Simulation summary

Task: estimate the HSE result for the (010) Y2BiSbO8 surface (#65) (7.2 Å film).
Answer: mean distance to the nearest neighbour 2.053 Å, distance between the film's outermost nuclei 6.508 Å and shortest distance between two atoms 1.989 Å

Task: estimate the MS-PBEl result for NbAu (Cmme).
Answer: density of states within about 0.2 eV of the Fermi level 0.651 states/eV per atom and mean Fermi velocity 5.106 10⁵ m/s

Q: What does r²SCAN give for a neutral vacancy on the carbon sublattice in YMn2Ga2C (#123) (24-atom cell, from the pure elements)?
A: The formation energy is 0.47 eV.

Task: estimate the GGA-PBEsol result for the (001) LiBeN surface (#14) (7.1 Å film).
Answer: ionization energy 4.97 eV

Q: What does r²SCAN give for chlorine on the sulfur site (site 2 of 3) in Hg2Zn4S3Se3 (#1) (1 in 6)?
A: The substitution energy is 0.55 eV.

Task: estimate the HSE result for BaSr2CrF8 (P-1).
Answer: computed widest gap near the Fermi level 4.671 eV, computed gap between filled and empty levels 4.671 eV and largest spin moment on one atom 3.291 μB

Task: estimate the HSE result for PtCu4 (#87) (remark: doubtful: it includes the strain energy of another functional's geometry).
Answer: formation energy -0.13 eV per atom

Task: estimate the SevenNet-l3i5 (machine-learned potential) result for CaTi2O4 (#63).
Answer: bulk modulus 175 GPa

Task: estimate the HSE result for a neutral vacancy on the silver sublattice (site 2 of 2) in AgSAsO (#4) (32-atom cell, from the pure elements) (remark: doubtful: it includes the strain energy of another functional's geometry).
Answer: formation energy 1.20 eV

Task: estimate the PET-OMat-S (machine-learned potential) result for a neutral vacancy on the cadmium sublattice (site 5 of 6) in Cd8S7Se (#25) (32-atom cell, from the pure elements).
Answer: formation energy 3.49 eV

Task: estimate the r²SCAN result for tin on the indium site (site 2 of 2) in Ca9In3O2 (#164) (1 in 6).
Answer: density of states within about 0.4 eV of the Fermi level 0.599 states/eV per atom

Q: What does MACE-MPA-0 (machine-learned potential) give for Ag4Co3IrTe8 (R-3m)?
A: The formation energy is -0.09 eV per atom.